Computed values

At the PET-MAD-S 1.6 (machine-learned potential) level, LuHfZr2 (Cmmm) (remark: without LO-TO splitting) shows a top optical phonon of 140 cm-1.

At the r2SCAN+SOC level, Zr2CSn (R-3m) (in the Ti2CSn lattice) shows a density of states within about 0.2 eV of the Fermi level of 0.358 states/eV per atom and a mean Fermi velocity of 5.625 10⁵ m/s.

At the revTPSS level, Mg3CuAl3Ge2 (P-62m) shows an energy of formation of -0.20 eV/atom.

According to LDA, TiTa5Pt2 (P-4m2) has a density of states within about 0.2 eV of the Fermi level of 0.765 states/eV per atom.

According to SevenNet-0 (machine-learned potential), Zr2CB (Pmma) has a shear modulus (Hill average) of 87.73 GPa, a Young's modulus (Hill average) of 226.6 GPa, a Poisson's ratio (Hill average) of 0.292, a longitudinal speed of sound in a polycrystal of 6.977 km/s, a transverse speed of sound in a polycrystal of 3.784 km/s and an elastic Debye temperature of 522.7 K.

According to r2SCAN, Ti3W5 (Cmmm) has an electron-phonon coupling constant λ of 0.808 and an electrons' mean free path at 300 K of 3.332 nm.

According to r2SCAN, BeCdSe2 (P-4m2) has a mean lattice thermal conductivity at 300 K of 10.67 W/(m K), a lattice thermal conductivity across the c axis at 300 K of 11.89 W/(m K), a lattice thermal conductivity along the c axis at 300 K of 8.219 W/(m K) and a mean lattice thermal conductivity at 300 K with a single isotope of each element of 11.23 W/(m K).

At the MVS level, ThSi2-type YSi2 (I41/amd) (-3% uniaxial strain along [100]) shows a density of states within about 0.2 eV of the Fermi level of 0.339 states/eV per atom.

According to LDA, KAgGa2S4 (I-42m) has a computed band gap of 0.91 eV.

At the r2SCAN level, rhombohedral PbZrO3 (R3m) shows a density of 7.806 g/cm³, a mean distance to the nearest neighbour of 2.108 Å, a lattice constant a of 5.900 Å, a lattice constant c of 7.333 Å and a mean distance from the Zr site to its 6 nearest neighbours of 2.113 Å. In the lab, PbZrO3 (Pbam) shows a density of 8.3 g/cm³.

According to r2SCAN, NbPt (Pmma) has a volume of 16.2 Å³/atom.

According to r2SCAN, NaGaSi (P63/mmc) has an energy of formation of -0.13 eV/atom.

At the HSE06 level, MgCu2SiS2Se2 (Fmm2) shows a mean electron mass of 0.23 m_e.

At the PBEsol level, RhB (P-6m2) shows a phonon-limited resistivity at 300 K of 45.7 μΩ cm.

According to HSE06, TiSiC2 (P3m1) (-2% uniaxial strain along [0001]) has a computed band gap of 1.75 eV.

At the B1WC level, CdTiSeO6 (P312) shows a volume of 11.3 Å³/atom.